(0001) face of low quartz (α-SiO2), terminated by geminal silanols at 9.7 per nm², surface Si atom (bonded to 3 O, and to N of the adsorbate; 1.0 Å below the adsorbate-free surface's top heavy atom) beside reacted NH (turned into H2NO (with OH from the slab, on Si)), coverage 0.70 per nm² / r²SCAN on r²SCAN+rVV10 geometries (remark: other products may be lower) / Bader charge of Si (ground state): 3.19 e / Bader charge of Si (with the core hole, counting its charge): 3.38 e